FeCo₂ (P-3m1, No. 164), (0001) facet, 18.5 Å thick film by PBE → mean NN distance 2.497 Å, vertical distance between the film's topmost and bottommost nuclei 16.46 Å, shortest interatomic distance 2.479 Å